Computed values

- C16H22ORu (P-1): r²SCAN+rVV10 splitting of the top two valence bands 0.00 eV
- Ge2 Hg6 O7 (C2/m): DFT-r2SCAN splitting of the top two valence bands 0.19 eV
- B1 F1 H2 Mg3 O5 (Pm): DFT-r2SCAN splitting of the top two valence bands 0.05 eV
- K3Li2IO6 (C2/m): DFT-r2SCAN splitting of the top two valence bands 0.16 eV
- KLaTiO4 (P4/nmm): DFT-r2SCAN splitting of the top two valence bands 0.10 eV
- BiSnBS4 (P21): r²SCAN+rVV10 splitting of the top two valence bands 0.38 eV
- Fr1 Na2 Nb1 Se4 (I-42m): r²SCAN+rVV10 splitting of the top two valence bands 0.00 eV
- Cl7 Cs3 Ge1 (P4/mbm): r²SCAN+rVV10 splitting of the top two valence bands 0.00 eV
- Ag1 F5 Pt1 (C2/c): DFT-r2SCAN splitting of the top two valence bands 0.06 eV
- C28H36S2 (P-1): r²SCAN+rVV10 splitting of the top two valence bands 0.26 eV
- Cu4 Se4 Zr1 (I-42m): DFT-r2SCAN splitting of the top two valence bands 0.00 eV
- Ac1 Br6 Cs1 In2 (R3): r²SCAN+rVV10 splitting of the top two valence bands 0.38 eV
- Br6 In2 Mg1 Pb1 (R3): r²SCAN+rVV10 splitting of the top two valence bands 0.12 eV
- Ca1 Cl6 Th1 (R-3): r²SCAN+rVV10 splitting of the top two valence bands 0.00 eV
- Li4HoEr3S8 (R-3m): DFT-r2SCAN splitting of the top two valence bands 0.03 eV
- Ag1 Rb3 Te2 (R-3c): r²SCAN+rVV10 splitting of the top two valence bands 0.00 eV
- Ag2 Ba1 S2 Se2 Si1 (Fmm2): r²SCAN+rVV10 splitting of the top two valence bands 1.22 eV
- CuCd2GaTe4 (I-42m): r²SCAN+rVV10 splitting of the top two valence bands 0.00 eV
- RbKCdF4 (I4mm): DFT-r2SCAN splitting of the top two valence bands 0.07 eV
- Ba3Ga2HfO8 (P-3m1): DFT-r2SCAN splitting of the top two valence bands 0.00 eV
- Cs3 P7 (P4_1): r²SCAN+rVV10 splitting of the top two valence bands 0.00 eV
- N2 O2 Sr2 U1 (I4/mmm): DFT-r2SCAN splitting of the top two valence bands 1.15 eV
- Ag1 Br6 Hg2 Li1 (R-3): r²SCAN+rVV10 splitting of the top two valence bands 0.00 eV
- BiCuS2 (Pm): DFT-r2SCAN splitting of the top two valence bands 0.23 eV